Simulation summary

Compound	experiment	Method	Formation energy [eV per atom]
epsilon-copper(I) antimonide	Cu3Sb (phase not stated): formation enthalpy = -2.5 kcal/mol (298 K)	r2SCAN meta-GGA	0.10